Calculated properties

PBEsol run on PbS2Sr [P4/mmm, tetragonal] (remark: doubtful) finished: energy of mixing from PbS and SrS in the Fm-3m structure = -15.06 meV/atom
HSE06 run on SrPb3S4 [Pm-3m] (remark: doubtful: it includes the strain energy of another functional's geometry) finished: energy of mixing from PbS and SrS in the Fm-3m structure = -16.50 meV/atom